Computed values

crystal	space group	case	theory	result
hexagonal HfRh3Ge2 (10-10)	P6_3/mmc	3.7 Å thin film	PBEsol	surface energy per unit area 2.00 J/m^2
CdNiF4	-	slab model of the (010) surface, film thickness ca. 10 Å, Miller indices {110} in the underlying tetragonal lattice, H substitution at the outermost F positions	PBEsol	electron work function 4.70 eV